{"formula": "gaseous CH3CF2", "case": "name: 1,1-difluoroethyl radical", "xc": "binary-encounter-Bethe (BEB) theory on Hartree-Fock orbitals with an ωB97M-V threshold", "remark": "not checked against measurements", "electron-impact ionization rate coefficient (Maxwellian electrons, kT = 2 eV) [m³/s]": 8.2e-17, "electron-impact ionization rate coefficient (Maxwellian electrons, kT = 3 eV) [m³/s]": 6.2e-16, "electron-impact ionization rate coefficient (Maxwellian electrons, kT = 5 eV) [m³/s]": 4.5e-15, "electron-impact ionization rate coefficient (Maxwellian electrons, kT = 10 eV) [m³/s]": 2.9e-14}
{"formula": "gaseous AgCl(CO)", "case": "name: carbonylchlorosilver", "xc": "binary-encounter-Bethe (BEB) theory on Hartree-Fock orbitals with an ωB97M-V threshold", "remark": "not checked against measurements; Hartree-Fock's electronic state may differ from DFT's", "electron-impact ionization rate coefficient (Maxwellian electrons, kT = 2 eV) [m³/s]": 3.5e-16, "electron-impact ionization rate coefficient (Maxwellian electrons, kT = 3 eV) [m³/s]": 2.6e-15, "electron-impact ionization rate coefficient (Maxwellian electrons, kT = 5 eV) [m³/s]": 1.5e-14, "electron-impact ionization rate coefficient (Maxwellian electrons, kT = 10 eV) [m³/s]": 7.5e-14}
{"formula": "gaseous ScCl3(NHMe2)", "case": "name: trichloro(dimethylamine)scandium", "xc": "binary-encounter-Bethe (BEB) theory on Hartree-Fock orbitals with an ωB97M-V threshold", "remark": "not checked against measurements; Hartree-Fock's electronic state may differ from DFT's", "electron-impact ionization rate coefficient (Maxwellian electrons, kT = 2 eV) [m³/s]": 3e-16, "electron-impact ionization rate coefficient (Maxwellian electrons, kT = 3 eV) [m³/s]": 3.1e-15, "electron-impact ionization rate coefficient (Maxwellian electrons, kT = 5 eV) [m³/s]": 2.3e-14, "electron-impact ionization rate coefficient (Maxwellian electrons, kT = 10 eV) [m³/s]": 1.3e-13}
{"formula": "gaseous InMeBr", "case": "name: bromo(methyl)indium", "xc": "binary-encounter-Bethe (BEB) theory on Hartree-Fock orbitals with an ωB97M-V threshold", "remark": "not checked against measurements", "electron-impact ionization rate coefficient (Maxwellian electrons, kT = 2 eV) [m³/s]": 6.1e-16, "electron-impact ionization rate coefficient (Maxwellian electrons, kT = 3 eV) [m³/s]": 3.9e-15, "electron-impact ionization rate coefficient (Maxwellian electrons, kT = 5 eV) [m³/s]": 2.1e-14, "electron-impact ionization rate coefficient (Maxwellian electrons, kT = 10 eV) [m³/s]": 9.3e-14}
{"formula": "gaseous Ta(OH)2", "case": "name: dihydroxotantalum", "xc": "binary-encounter-Bethe (BEB) theory on Hartree-Fock orbitals with an ωB97M-V threshold", "remark": "not checked against measurements; Hartree-Fock's electronic state may differ from DFT's; a ground state's spin is unsure", "electron-impact ionization rate coefficient (Maxwellian electrons, kT = 2 eV) [m³/s]": 8.9e-16, "electron-impact ionization rate coefficient (Maxwellian electrons, kT = 3 eV) [m³/s]": 4.5e-15, "electron-impact ionization rate coefficient (Maxwellian electrons, kT = 5 eV) [m³/s]": 2e-14, "electron-impact ionization rate coefficient (Maxwellian electrons, kT = 10 eV) [m³/s]": 7.7e-14}
{"formula": "gaseous GeMe2Cl", "case": "name: chlorodimethylgermanium", "xc": "binary-encounter-Bethe (BEB) theory on Hartree-Fock orbitals with an ωB97M-V threshold", "remark": "not checked against measurements", "electron-impact ionization rate coefficient (Maxwellian electrons, kT = 2 eV) [m³/s]": 4.5e-16, "electron-impact ionization rate coefficient (Maxwellian electrons, kT = 3 eV) [m³/s]": 3e-15, "electron-impact ionization rate coefficient (Maxwellian electrons, kT = 5 eV) [m³/s]": 1.8e-14, "electron-impact ionization rate coefficient (Maxwellian electrons, kT = 10 eV) [m³/s]": 9.1e-14}
{"formula": "gaseous IrCl3(OH)", "case": "name: trichloro(hydroxo)iridium", "xc": "binary-encounter-Bethe (BEB) theory on Hartree-Fock orbitals with an ωB97M-V threshold", "remark": "not checked against measurements; its ionization threshold is unsure; Hartree-Fock's electronic state may differ from DFT's", "electron-impact ionization rate coefficient (Maxwellian electrons, kT = 2 eV) [m³/s]": 1.6e-16, "electron-impact ionization rate coefficient (Maxwellian electrons, kT = 3 eV) [m³/s]": 1.8e-15, "electron-impact ionization rate coefficient (Maxwellian electrons, kT = 5 eV) [m³/s]": 1.5e-14, "electron-impact ionization rate coefficient (Maxwellian electrons, kT = 10 eV) [m³/s]": 8.8e-14}
{"formula": "gaseous AlMe2Cl", "case": "name: chlorodimethylaluminium (DMAC)", "xc": "binary-encounter-Bethe (BEB) theory on Hartree-Fock orbitals with an ωB97M-V threshold", "remark": "not checked against measurements", "electron-impact ionization rate coefficient (Maxwellian electrons, kT = 2 eV) [m³/s]": 2.2e-16, "electron-impact ionization rate coefficient (Maxwellian electrons, kT = 3 eV) [m³/s]": 2.1e-15, "electron-impact ionization rate coefficient (Maxwellian electrons, kT = 5 eV) [m³/s]": 1.5e-14, "electron-impact ionization rate coefficient (Maxwellian electrons, kT = 10 eV) [m³/s]": 8.3e-14}
{"formula": "gaseous NiCl2(NHMe2)", "case": "name: dichloro(dimethylamine)nickel", "xc": "binary-encounter-Bethe (BEB) theory on Hartree-Fock orbitals with an ωB97M-V threshold", "remark": "not checked against measurements; its ionization threshold is unsure; Hartree-Fock's electronic state may differ from DFT's", "electron-impact ionization rate coefficient (Maxwellian electrons, kT = 2 eV) [m³/s]": 3.1e-16, "electron-impact ionization rate coefficient (Maxwellian electrons, kT = 3 eV) [m³/s]": 2.8e-15, "electron-impact ionization rate coefficient (Maxwellian electrons, kT = 5 eV) [m³/s]": 2e-14, "electron-impact ionization rate coefficient (Maxwellian electrons, kT = 10 eV) [m³/s]": 1.1e-13}
{"formula": "gaseous Pd(O2CH)", "case": "name: (formato)palladium", "xc": "binary-encounter-Bethe (BEB) theory on Hartree-Fock orbitals with an ωB97M-V threshold", "remark": "not checked against measurements; Hartree-Fock's electronic state may differ from DFT's", "electron-impact ionization rate coefficient (Maxwellian electrons, kT = 2 eV) [m³/s]": 1.6e-16, "electron-impact ionization rate coefficient (Maxwellian electrons, kT = 3 eV) [m³/s]": 1.5e-15, "electron-impact ionization rate coefficient (Maxwellian electrons, kT = 5 eV) [m³/s]": 1.1e-14, "electron-impact ionization rate coefficient (Maxwellian electrons, kT = 10 eV) [m³/s]": 6e-14}
{"formula": "gaseous SeS2", "case": "name: selenium disulfide", "xc": "binary-encounter-Bethe (BEB) theory on Hartree-Fock orbitals with an ωB97M-V threshold", "remark": "not checked against measurements; its ionization threshold is unsure; spin-contaminated", "electron-impact ionization rate coefficient (Maxwellian electrons, kT = 2 eV) [m³/s]": 4.6e-16, "electron-impact ionization rate coefficient (Maxwellian electrons, kT = 3 eV) [m³/s]": 3.4e-15, "electron-impact ionization rate coefficient (Maxwellian electrons, kT = 5 eV) [m³/s]": 2e-14, "electron-impact ionization rate coefficient (Maxwellian electrons, kT = 10 eV) [m³/s]": 9e-14}
{"formula": "gaseous ZrEtCl2", "case": "name: dichloro(ethyl)zirconium", "xc": "binary-encounter-Bethe (BEB) theory on Hartree-Fock orbitals with an ωB97M-V threshold", "remark": "not checked against measurements; Hartree-Fock's electronic state may differ from DFT's", "electron-impact ionization rate coefficient (Maxwellian electrons, kT = 2 eV) [m³/s]": 7.2e-16, "electron-impact ionization rate coefficient (Maxwellian electrons, kT = 3 eV) [m³/s]": 4.4e-15, "electron-impact ionization rate coefficient (Maxwellian electrons, kT = 5 eV) [m³/s]": 2.5e-14, "electron-impact ionization rate coefficient (Maxwellian electrons, kT = 10 eV) [m³/s]": 1.2e-13}
{"formula": "gaseous Hdmpd", "case": "name: 2,4-dimethyl-1,3-pentadiene", "xc": "binary-encounter-Bethe (BEB) theory on Hartree-Fock orbitals with an ωB97M-V threshold", "remark": "not checked against measurements", "electron-impact ionization rate coefficient (Maxwellian electrons, kT = 2 eV) [m³/s]": 5.4e-16, "electron-impact ionization rate coefficient (Maxwellian electrons, kT = 3 eV) [m³/s]": 3.7e-15, "electron-impact ionization rate coefficient (Maxwellian electrons, kT = 5 eV) [m³/s]": 2.3e-14, "electron-impact ionization rate coefficient (Maxwellian electrons, kT = 10 eV) [m³/s]": 1.2e-13}
{"formula": "gaseous ClF", "case": "name: chlorine monofluoride", "xc": "binary-encounter-Bethe (BEB) theory on Hartree-Fock orbitals with an ωB97M-V threshold", "remark": "not checked against measurements", "electron-impact ionization rate coefficient (Maxwellian electrons, kT = 2 eV) [m³/s]": 4e-17, "electron-impact ionization rate coefficient (Maxwellian electrons, kT = 3 eV) [m³/s]": 4.4e-16, "electron-impact ionization rate coefficient (Maxwellian electrons, kT = 5 eV) [m³/s]": 3.6e-15, "electron-impact ionization rate coefficient (Maxwellian electrons, kT = 10 eV) [m³/s]": 2.2e-14}
{"formula": "gaseous Cu(NMe2)2", "case": "name: bis(dimethylamido)copper", "xc": "binary-encounter-Bethe (BEB) theory on Hartree-Fock orbitals with an ωB97M-V threshold", "remark": "not checked against measurements; its ionization threshold is unsure; Hartree-Fock's electronic state may differ from DFT's", "electron-impact ionization rate coefficient (Maxwellian electrons, kT = 2 eV) [m³/s]": 1.3e-15, "electron-impact ionization rate coefficient (Maxwellian electrons, kT = 3 eV) [m³/s]": 6.3e-15, "electron-impact ionization rate coefficient (Maxwellian electrons, kT = 5 eV) [m³/s]": 3e-14, "electron-impact ionization rate coefficient (Maxwellian electrons, kT = 10 eV) [m³/s]": 1.4e-13}
{"formula": "gaseous WBr6", "case": "name: tungsten hexabromide", "xc": "binary-encounter-Bethe (BEB) theory on Hartree-Fock orbitals with an ωB97M-V threshold", "remark": "not checked against measurements; Hartree-Fock's electronic state may differ from DFT's", "electron-impact ionization rate coefficient (Maxwellian electrons, kT = 2 eV) [m³/s]": 8.1e-16, "electron-impact ionization rate coefficient (Maxwellian electrons, kT = 3 eV) [m³/s]": 6.8e-15, "electron-impact ionization rate coefficient (Maxwellian electrons, kT = 5 eV) [m³/s]": 4.3e-14, "electron-impact ionization rate coefficient (Maxwellian electrons, kT = 10 eV) [m³/s]": 2.1e-13}
{"formula": "gaseous Mo(allyl)", "case": "name: (allyl)molybdenum", "xc": "binary-encounter-Bethe (BEB) theory on Hartree-Fock orbitals with an ωB97M-V threshold", "remark": "not checked against measurements; Hartree-Fock's electronic state may differ from DFT's", "electron-impact ionization rate coefficient (Maxwellian electrons, kT = 2 eV) [m³/s]": 1.3e-15, "electron-impact ionization rate coefficient (Maxwellian electrons, kT = 3 eV) [m³/s]": 7e-15, "electron-impact ionization rate coefficient (Maxwellian electrons, kT = 5 eV) [m³/s]": 3.2e-14, "electron-impact ionization rate coefficient (Maxwellian electrons, kT = 10 eV) [m³/s]": 1.3e-13}
{"formula": "gaseous SiH(OMe)3", "case": "name: trimethoxysilane", "xc": "binary-encounter-Bethe (BEB) theory on Hartree-Fock orbitals with an ωB97M-V threshold", "remark": "not checked against measurements", "electron-impact ionization rate coefficient (Maxwellian electrons, kT = 2 eV) [m³/s]": 1.9e-16, "electron-impact ionization rate coefficient (Maxwellian electrons, kT = 3 eV) [m³/s]": 1.9e-15, "electron-impact ionization rate coefficient (Maxwellian electrons, kT = 5 eV) [m³/s]": 1.5e-14, "electron-impact ionization rate coefficient (Maxwellian electrons, kT = 10 eV) [m³/s]": 8.9e-14}
{"formula": "gaseous InH3(py)", "case": "name: trihydrido(pyridine)indium", "xc": "binary-encounter-Bethe (BEB) theory on Hartree-Fock orbitals with an ωB97M-V threshold", "remark": "not checked against measurements", "electron-impact ionization rate coefficient (Maxwellian electrons, kT = 2 eV) [m³/s]": 5.6e-16, "electron-impact ionization rate coefficient (Maxwellian electrons, kT = 3 eV) [m³/s]": 4.1e-15, "electron-impact ionization rate coefficient (Maxwellian electrons, kT = 5 eV) [m³/s]": 2.4e-14, "electron-impact ionization rate coefficient (Maxwellian electrons, kT = 10 eV) [m³/s]": 1.2e-13}
{"formula": "gaseous NbO(OH)", "case": "name: hydroxooxoniobium", "xc": "binary-encounter-Bethe (BEB) theory on Hartree-Fock orbitals with an ωB97M-V threshold", "remark": "not checked against measurements; Hartree-Fock's electronic state may differ from DFT's", "electron-impact ionization rate coefficient (Maxwellian electrons, kT = 2 eV) [m³/s]": 4.9e-16, "electron-impact ionization rate coefficient (Maxwellian electrons, kT = 3 eV) [m³/s]": 2.7e-15, "electron-impact ionization rate coefficient (Maxwellian electrons, kT = 5 eV) [m³/s]": 1.3e-14, "electron-impact ionization rate coefficient (Maxwellian electrons, kT = 10 eV) [m³/s]": 5.8e-14}
{"formula": "gaseous ReO3(NH2)", "case": "name: amidotrioxorhenium", "xc": "binary-encounter-Bethe (BEB) theory on Hartree-Fock orbitals with an ωB97M-V threshold", "remark": "not checked against measurements; Hartree-Fock's electronic state may differ from DFT's", "electron-impact ionization rate coefficient (Maxwellian electrons, kT = 2 eV) [m³/s]": 7.2e-17, "electron-impact ionization rate coefficient (Maxwellian electrons, kT = 3 eV) [m³/s]": 8.3e-16, "electron-impact ionization rate coefficient (Maxwellian electrons, kT = 5 eV) [m³/s]": 7.3e-15, "electron-impact ionization rate coefficient (Maxwellian electrons, kT = 10 eV) [m³/s]": 4.9e-14}
{"formula": "gaseous SiEt(OMe)3", "case": "name: ethyltrimethoxysilane", "xc": "binary-encounter-Bethe (BEB) theory on Hartree-Fock orbitals with an ωB97M-V threshold", "remark": "not checked against measurements", "electron-impact ionization rate coefficient (Maxwellian electrons, kT = 2 eV) [m³/s]": 2.4e-16, "electron-impact ionization rate coefficient (Maxwellian electrons, kT = 3 eV) [m³/s]": 2.4e-15, "electron-impact ionization rate coefficient (Maxwellian electrons, kT = 5 eV) [m³/s]": 1.9e-14, "electron-impact ionization rate coefficient (Maxwellian electrons, kT = 10 eV) [m³/s]": 1.2e-13}
{"formula": "gaseous MoMeF4", "case": "name: tetrafluoro(methyl)molybdenum", "xc": "binary-encounter-Bethe (BEB) theory on Hartree-Fock orbitals with an ωB97M-V threshold", "remark": "not checked against measurements; Hartree-Fock's electronic state may differ from DFT's", "electron-impact ionization rate coefficient (Maxwellian electrons, kT = 2 eV) [m³/s]": 5.5e-17, "electron-impact ionization rate coefficient (Maxwellian electrons, kT = 3 eV) [m³/s]": 5.8e-16, "electron-impact ionization rate coefficient (Maxwellian electrons, kT = 5 eV) [m³/s]": 5.4e-15, "electron-impact ionization rate coefficient (Maxwellian electrons, kT = 10 eV) [m³/s]": 4.1e-14}
{"formula": "gaseous AlCl(OSiMe3)", "case": "name: chloro(trimethylsiloxo)aluminium", "xc": "binary-encounter-Bethe (BEB) theory on Hartree-Fock orbitals with an ωB97M-V threshold", "remark": "not checked against measurements", "electron-impact ionization rate coefficient (Maxwellian electrons, kT = 2 eV) [m³/s]": 4.7e-16, "electron-impact ionization rate coefficient (Maxwellian electrons, kT = 3 eV) [m³/s]": 3.6e-15, "electron-impact ionization rate coefficient (Maxwellian electrons, kT = 5 eV) [m³/s]": 2.4e-14, "electron-impact ionization rate coefficient (Maxwellian electrons, kT = 10 eV) [m³/s]": 1.3e-13}